First-principles data

* gas-phase reaction Cu(hfac)(vtms) → Cu(vtms) + hfac, hfac: hexafluoroacetylacetonato, vtms: vinyltrimethylsilane: ωB97M(2)//PBE0-D3(BJ) (remark: not checked against measurements) BDE_298 519.8 kJ mol⁻¹